First-principles data

compound; symmetry; case; method; remark; result
monoclinic BiSb3Se4Te2; Pm, no. 6; free-standing 2D crystal, N = 2 layers; r2SCAN; -; E_vac − E_CBM 4.64 eV
monoclinic HfNbSe4; P2/m, no. 10; free-standing 2D crystal, N = 2 layers; PBEsol; -; D(E) averaged from about 0.2 eV below to about 0.2 eV above EF 0.415 states/eV per atom
tetragonal LuSH; P4/nmm, no. 129; neutral sulfur-site vacancy (VS), vs. pure elements, 24 atoms/cell; r2SCAN+D3(BJ); -; formation energy 4.47 eV
Ge4SSe3; -; phosphorus at the sulfur position (PS) in a sheet, substitution level 1/4; HSE03; -; "calculated largest energy gap near the Fermi level 0.923 eV; calculated occupied-unoccupied gap 0.000 eV; maximum atom-resolved spin moment 0.077 μB"
hexagonal HfZrN2; P-6m2, no. 187; -; PET-OMAD-S (machine-learned potential); -; "C44 140.3 GPa; ν_VRH 0.239; polycrystalline P-wave velocity 6.370 km/s; isotropic aggregate VS 3.732 km/s; Debye characteristic temperature from elastic data 545.3 K"
trigonal SiSn; P3m1, no. 156; (11-20) facet, d_slab = 8.5 Å, hydrogen termination; PBE; doubtful: it includes the strain energy of another functional's geometry; γ (relative to bulk and molecular H2) 0.283 J m⁻²
Mg3Al3Cd; Cm; -; LDA; -; "Al–neighbour distance averaged over the 12 closest atoms 2.962 Å; Cd–neighbour distance averaged over the 12 closest atoms 3.023 Å"
rhombohedral Al2PAs; R3m, no. 160; neutral aluminum-site vacancy (VAl) (next to 4 P), vs. pure elements, 32 atoms/cell; PBE+D3(BJ); doubtful: it includes the strain energy of another functional's geometry; formation energy 4.26 eV
monoclinic Co3Se4; C2/m, no. 12; (001) facet, thickness t = 15.8 Å; PBEsol; -; magnetic moment 0.11 μ_B/atom
orthorhombic Ta2NbC3; Immm, no. 71; (001) facet, thickness t = 18.9 Å; r2SCAN; -; work function Φ 4.07 eV
rhombohedral Bi2Te2Se; R-3m, no. 166; free-standing 2D crystal, N = 2 layers; revPBE+D3; -; ionisation energy 5.07 eV
trigonal SiGe; P3m1, no. 156; (11-20) facet, d_slab = 4.0 Å, hydrogen termination; PBE; -; calculated smallest valence-to-conduction band gap at the same k-point 2.067 eV
orthorhombic In3P2As; Imm2, no. 44; (100) facet, thickness t = 8.4 Å; PBE0; -; E_vac − E_CBM 3.39 eV
BiSb3Se6; -; free-standing 2D crystal; HSE06; -; E_vac − E_CBM 4.77 eV
monoclinic KH2OBr2Cl; Pc, no. 7; -; HSE06@PBE; -; calculated VBM–CBM gap 3.50 eV
InAl3Ga2N6; P1; -; HSE06@PBE; -; calculated VBM–CBM gap 3.60 eV